Within r²SCAN, a neutral Ag vacancy in Li2AgSn [Fm-3m] (32-atom cell) is found to have a density of electronic states g(E) within roughly 0.4 eV on either side of the Fermi level of 0.308 states/eV per atom. Within PBEsol, Ag_{Cd} (site 2 of 3) in tetragonal BaCd11 [I4_1/amd, No. 141] (1-in-22 replacement) (remark: doubtful: the average over energy may be far from the value at the Fermi level itself, and can even change the other way) is found to have a density of electronic states g(E) within roughly 0.4 eV on either side of the Fermi level of 0.238 states/eV per atom. Cu_{Al}[0] in orthorhombic Ag2CuAl2 [Immm, No. 71] (35-atom supercell) was studied in PBE, where its density of electronic states g(E) within roughly 0.4 eV on either side of the Fermi level equals 0.302 states/eV per atom. Within PBEsol, V_{Ni}[0] in rhombohedral Pt3NiAl4 [R3, No. 146] (32-atom supercell) (remark: doubtful) is found to have a density of electronic states g(E) within roughly 0.4 eV on either side of the Fermi level of 0.210 states/eV per atom. tetragonal Ti2HfCN2 [I4/mmm, No. 139] was studied in LDA, where its density of electronic states g(E) within roughly 0.4 eV on either side of the Fermi level equals 0.357 states/eV per atom. Within GFN1-xTB (tight binding), V substituting for W (next to 3 S and 3 Se) in Nb2W2S5Se3 [P3m1] (12.5% V) is found to have a density of electronic states g(E) within roughly 0.4 eV on either side of the Fermi level of 0.630 states/eV per atom. Within PBEsol, S substituting for P (next to 4 Mo and 2 Ti) in TiMoP2 [Imm2] (1 in 18) is found to have a density of electronic states g(E) within roughly 0.4 eV on either side of the Fermi level of 0.309 states/eV per atom. V_{Zr}[0] in tetragonal HfZrCN [P4/mmm, No. 123] (32-atom supercell) was studied in PBEsol, where its density of electronic states g(E) within roughly 0.4 eV on either side of the Fermi level equals 0.196 states/eV per atom. Mn substituting for Cr in MnP-type CrP [Pnma] (1 in 16) was studied in PBEsol, where its density of electronic states g(E) within roughly 0.4 eV on either side of the Fermi level equals 0.879 states/eV per atom. Within WC, TaNb5As6 [P-6m2] is found to have a density of electronic states g(E) within roughly 0.4 eV on either side of the Fermi level of 0.308 states/eV per atom. As_{Se} (site 2 of 3) in monoclinic Mo3ReS5Se3 [Pm, No. 6] (1-in-6 replacement) was studied in PBE+D3(BJ) (remark: doubtful), where its density of electronic states g(E) within roughly 0.4 eV on either side of the Fermi level equals 0.188 states/eV per atom. monoclinic Cs2CrFeCl6 [C2/m, No. 12] was studied in PBEsol (remark: doubtful), where its density of electronic states g(E) within roughly 0.4 eV on either side of the Fermi level equals 0.532 states/eV per atom and its DOS spin polarization near EF equals -14.92 %.